- Pd5Hg (P3m1), +0.5% biaxial strain in the (11-20) plane: optB88-vdW (remark: doubtful) density of states within about 0.4 eV of the Fermi level 1.213 states/eV per atom
- Au7Ag3Sn2Bi3 (P3m1): optB88-vdW density of states within about 0.4 eV of the Fermi level 0.354 states/eV per atom
- CaMg4Sc (R3m): DFT (PBEsol) density of states within about 0.4 eV of the Fermi level 0.946 states/eV per atom
- YInSnMoS8 (I-4m2): DFT (LDA) (remark: doubtful) density of states within about 0.4 eV of the Fermi level 0.208 states/eV per atom
- Li4NbCu3O8 (C2/m), +3% biaxial strain in the (001) plane: DFT (PBEsol) (remark: doubtful) density of states within about 0.4 eV of the Fermi level 0.307 states/eV per atom, largest spin moment on one atom 0.738 μB, energy relative to the unstrained cell 11.30 meV/atom
- Nb2MoRu9 (P4/mmm): DFT (r2SCAN) density of states within about 0.4 eV of the Fermi level 0.992 states/eV per atom
- ordered Pd2Ge0.5Si0.5 (P-6), -1.5% biaxial strain in the (0001) plane: DFT (PBE) density of states within about 0.4 eV of the Fermi level 0.214 states/eV per atom
- α-Co2Si, spins ferromagnetic: r2SCAN+rVV10 density of states within about 0.4 eV of the Fermi level 0.636 states/eV per atom, spin polarisation near the Fermi level -37.41 %, largest spin moment on one atom 1.084 μB
- NbV3O8 (Immm): DFT (PBEsol) density of states within about 0.4 eV of the Fermi level 0.459 states/eV per atom, spin polarisation near the Fermi level 81.78 %, largest spin moment on one atom 1.332 μB
- Ti6AlSiC4 (P-6m2), at 8 GPa: optB88-vdW density of states within about 0.4 eV of the Fermi level 0.305 states/eV per atom
- CsFe2SiAs (I4mm), spins ferromagnetic: DFT (PBE) density of states within about 0.4 eV of the Fermi level 0.778 states/eV per atom, spin polarisation near the Fermi level -62.97 %, largest spin moment on one atom 1.388 μB
- W3SnS3Se5 (P3m1): LDA (VWN) density of states within about 0.4 eV of the Fermi level 0.163 states/eV per atom